{"compound": "an isolated pair of neutral S and Cu atoms", "system": "lowest electronic state found", "method": "scalar-relativistic r²SCAN", "highest occupied one-electron energy level at an internuclear separation of 0.5 Å [eV]": -2.40, "highest occupied one-electron energy level at an internuclear separation of 0.6 Å [eV]": -6.86, "highest occupied one-electron energy level at an internuclear separation of 0.7 Å [eV]": -6.75, "highest occupied one-electron energy level at an internuclear separation of 0.8 Å [eV]": -6.77, "highest occupied one-electron energy level at an internuclear separation of 0.9 Å [eV]": -6.86, "highest occupied one-electron energy level at an internuclear separation of 1 Å [eV]": -6.41}
{"compound": "isolated neutral Fe–Rb atom pair", "system": "energetically lowest electronic state obtained", "method": "scalar-relativistic r²SCAN", "highest occupied one-electron energy level at an internuclear separation of 0.6 Å [eV]": -2.57, "highest occupied one-electron energy level at an internuclear separation of 0.7 Å [eV]": -2.37, "highest occupied one-electron energy level at an internuclear separation of 0.8 Å [eV]": -3.39, "highest occupied one-electron energy level at an internuclear separation of 0.9 Å [eV]": -4.80, "highest occupied one-electron energy level at an internuclear separation of 1 Å [eV]": -5.33, "highest occupied one-electron energy level at an internuclear separation of 1.1 Å [eV]": -4.67}
{"compound": "isolated neutral Ge–Y atom pair", "system": "energetically lowest electronic state obtained", "method": "scalar-relativistic r²SCAN", "highest occupied one-electron energy level at an internuclear separation of 1.3 Å [eV]": -3.45, "highest occupied one-electron energy level at an internuclear separation of 1.4 Å [eV]": -3.48, "highest occupied one-electron energy level at an internuclear separation of 1.5 Å [eV]": -3.52, "highest occupied one-electron energy level at an internuclear separation of 1.6 Å [eV]": -3.56, "highest occupied one-electron energy level at an internuclear separation of 1.8 Å [eV]": -3.61, "highest occupied one-electron energy level at an internuclear separation of 2 Å [eV]": -3.92}
{"compound": "an isolated pair of neutral Al and Cs atoms", "system": "lowest electronic state found", "method": "scalar-relativistic r²SCAN", "highest occupied one-electron energy level at an internuclear separation of 0.25 Å [eV]": -2.92, "highest occupied one-electron energy level at an internuclear separation of 0.3 Å [eV]": -2.30, "highest occupied one-electron energy level at an internuclear separation of 0.35 Å [eV]": -2.49, "highest occupied one-electron energy level at an internuclear separation of 0.4 Å [eV]": -2.73, "highest occupied one-electron energy level at an internuclear separation of 0.45 Å [eV]": -2.44, "highest occupied one-electron energy level at an internuclear separation of 0.5 Å [eV]": -3.22}